Computed values

When the gas-phase reaction ScEt3 + NH3 → ScEt2(NH2) + C2H6 is calculated with ωB97M(2)//PBE0-D3(BJ) (remark: not checked against measurements; the reactants first form a complex; the barrier from the reactants' complex may be much higher), the enthalpy of activation at 298 K (one step, relative to separated reactants) is -44.1 kJ/mol.
We ran PBE0-D3(BJ) on the gas-phase reaction Ir(Me-amd)(CO)2 → Ir(CO)2 + Me-amd (Me-amd: N,N'-dimethylacetamidinate) (remark: not checked against measurements; spin-orbit coupling is treated only roughly) and found that its ΔH$_{r}$(T = 298 K) is 411.2 kJ/mol and its ΔrS at 298 K, 1 bar is 172 J/(mol K).
We ran rev-vdW-DF2 with HSE06 band edges on the point defect Bi$_{Zn}$ in wurtzite ZnO (No. 186) (each chemical potential set to the energy per atom of the pure element) (remark: not checked against measurements) and found that its ΔH$_{f}$ (E$_{F}$ = E$_{VBM}$ + E$_{g}$/2) is 1.25 eV and its most stable charge state with the Fermi level at midgap is 1 e.
We ran r²SCAN on F-43m 3C-SiC with Te impurities filling 6.25% of the C sites (N_Te = 3.0×10²¹ cm⁻³) (periodic neutral impurities, r2SCAN lattice of the undoped host, spin-orbit coupling neglected) (remark: not checked against measurements; the mass is rough, as the band is strongly mixed) and found that its v$_{doped}$/v$_{undoped}$ (band velocity at the Fermi surface, supercell folding corrected) is 1.01.
When the etch step *Ga + *AsH2 + HF(g) → *Ga-F + AsH3(g) (HF turning AsH2 into AsH3; once the site has reacted with 1 HF) on GaAs(110), with one OH on each top Ga and one H on each top As (simulation cell with a 1.35 nm² cross-section parallel to the surface) is calculated with HSE06-D3(BJ)//r²SCAN+rVV10 (remark: not checked against measurements; a higher saddle may lie on the way; a lower path may exist; a surface atom is also pulled from its site; the saddle covers only a later part of the step; the surface is metastable, as it has a lower form), the activation energy from the adsorbed state is 1.45 eV and the E$_{TS}$ − E$_{separated}$ reactants is 0.55 eV.
We ran rev-vdW-DF2 on the reaction CH3C* → CH2C* + H* on Si-terminated C54-TiSi2(111) (remark: not checked against measurements) and found that its reaction energy at infinite separation of the adsorbed species is 0.21 eV.
We ran ωB97X-D3(BJ) on gaseous GaMe2(hfac)⁻ (doublet, anion of: (hexafluoroacetylacetonato)dimethylgallium) and found that its central atom–ligand distance d(Ga–C) is 1.985 Å, its central atom–ligand distance d(Ga–O) is 1.915 Å, its carbon–gallium–carbon angle is 122 °, its smallest C–Ga–O bond angle is 108 °, its largest carbon–gallium–oxygen bond angle is 109 ° and its oxygen–gallium–oxygen angle is 99 °.
When one H2O molecule in organosilicate glass (SiCOH) with CH3/Si = 1 (Si$_{22}$C$_{22}$O$_{33}$H$_{66}$ model) (lowest-energy site in one cell, centered 2.04 Å from the nearest atom of the pristine glass, shortest contact H–O 1.90 Å) is calculated with r²SCAN on r²SCAN+rVV10 geometries (remark: not checked against measurements; the glass is a bond-switching model), the solution energy E$_{sol}$ (gas-phase reference, negative = bound) is -0.41 eV.
When the point defect Sb$_{B}$ in zinc blende BP (No. 216) (q = +1, S = 1/2, n$_{def}$ = 1 × 10²⁰ cm⁻³, no scattering by free electrons or holes) is calculated with PBEsol (partly with r²SCAN force constants) + T-matrix and Boltzmann transport (remark: the same calculation in r2SCAN missed its lab check on dopants that give free carriers; leaves out scattering by the defect's spin or reorientation; from a small supercell, whose images affect the defect strongly), the relative reduction in κ$_{ph}$ (300 K) is 73 % and the increase in inverse thermal conductivity at 300 K is 5.4 m K/kW.
We ran r²SCAN+rVV10 on a C atom (bonded to 3 C and P) of gaseous (tert-butyl)phosphine (PH2(tBu)) (molecule in vacuo) and found that its interatomic distance between bonded C atoms is 1.53 Å and its bond distance R(C–P) is 1.88 Å.
We ran LAK ΔSCF on r²SCAN geometries on a Ga atom (with a share of the trapped electrons; neighbours O at 1.87, 1.87 and 1.92 Å; nearest metal In at 2.61 Å; 1.47 Å from the defect) at an O vacancy (charge 0; the missing O was bonded to 1 In, 1 Ga and 1 Zn; nearest metals Ga at 1.5 Å, Zn at 1.8 Å, In at 1.8 Å, In at 3.4 Å and Zn at 3.4 Å) in amorphous InGaZnO$_{4}$ cooled from the melt at 3 K/ps (remark: not checked against measurements; a learned potential made the glass) and found that its ΔE$_{B}$(Ga 2p) with respect to the pristine-film Ga average is -0.23 eV.
When tricarbonyl(trimethylenemethane)ruthenium adsorbed on a full inhibitor layer of (dimethylamino)trimethylsilane (bound by SiMe3(NMe2) + H* → SiC3H9* + C2H7N; 2.5 per nm²), less one molecule per cell, on amorphous HfO2 with 6.7 OH per nm² (1.19 nm² cell) is calculated with r²SCAN+rVV10 (remark: not checked against measurements; one patch of a glass that a learned potential made), the energy of molecular adsorption, with negative values meaning bound is -0.78 eV.